Simulation summary

GeSi3O8 (Cmmm), +1.5% biaxial strain in the (010) plane; PET-MAD-S 1.6 (machine-learned potential); E_strained − E_unstrained 8.928 meV atom⁻¹; mean in-plane stress (negative in compression) 11.34 GPa
Co2CuPtAl4 intermetallic (P1), +0.8% axial strain in the [001] direction; PET-OMAD-S (machine-learned potential); E_strained − E_unstrained 0.494 meV atom⁻¹; uniaxial stress (tension positive) 1.574 GPa
ordered Ga0.25Al0.75As (Amm2), -3% axial strain in the [100] direction; GFN1-xTB (tight binding); E_strained − E_unstrained 5.329 meV atom⁻¹; uniaxial stress (tension positive) -2.639 GPa
ordered Mg0.5Zn0.5O (P-4m2), +2.4% (100) biaxial strain, out-of-plane dimension fixed; DFT-LDA; E_strained − E_unstrained 12.75 meV atom⁻¹; mean in-plane stress (negative in compression) 6.970 GPa
Ni2Al5 (I4/mmm), +2.4% uniaxial strain along [110]; EAM (force field); E_strained − E_unstrained 2.333 meV atom⁻¹; uniaxial stress (tension positive) 2.348 GPa
MoCrS4 (P-6m2), +2.4% biaxial strain in the (0001) plane, other dimensions held; SevenNet-0+D3(BJ) (machine-learned potential); E_strained − E_unstrained 14.04 meV atom⁻¹; mean in-plane stress (negative in compression) 5.191 GPa
molybdenum zirconium titanium silicide MoZr2TiSi8 (Amm2), under +3.6% shear between [100] and [001]; MACE-MPA-0 (machine-learned potential); E_strained − E_unstrained 6.000 meV atom⁻¹; τ_shear 3.468 GPa
hafnium tantalum titanium oxide HfTaTi2O8 (Pmmm), under biaxial strain of -1% in the (001) plane; CHGNet 0.3.0 (machine-learned potential); E_strained − E_unstrained 3.565 meV atom⁻¹; mean in-plane stress (negative in compression) -4.826 GPa